Formula & Symmetry & System & Functional & Remark & Result \\
\hline
YCu3As2 & P-3m1 & on the lattice of YCu3P2 & HSE06 & - & density of electronic states g(E) within roughly 0.2 eV on either side of the Fermi level 0.046 states/eV per atom \\
ordered HgIn0.5Al0.5I2 & P1, No. 1 & - & r2SCAN & - & formation enthalpy -0.64 eV atom⁻¹ \\
Rh3P3I5F & P31m, No. 157 & - & r2SCAN+D3(BJ) & doubtful: the gap is so narrow that the bands may be inverted & hole effective mass (harmonic mean over directions) 0.483 m0 \\
ScAlTa2O8 & Cmmm, No. 65 & - & WC & - & formation enthalpy -3.24 eV atom⁻¹ \\
Y6C3Se2S & C2/m, No. 12 & under biaxial strain of +1.5% in the (001) plane, other dimensions fixed & PET-MAD-S 1.6 (machine-learned potential) & - & lowest zone-center optical phonon frequency (negative if imaginary) 118.0 cm-1 \\
WMo2 & Fmmm & - & r2SCAN & - & formation enthalpy 0.00 eV atom⁻¹ \\
Sr2PI & P-3m1 & - & PBEsol & - & formation enthalpy -1.46 eV atom⁻¹ \\
ZnPb3S3Se & R3m, No. 160 & in the SnPb3S3Se lattice & MACE-MPA-0 (machine-learned potential) & doubtful: a control may not isolate what it is meant to, or may not be quite as described; without LO-TO splitting & maximum zone-center phonon frequency (no LO-TO splitting) 244 cm-1 \\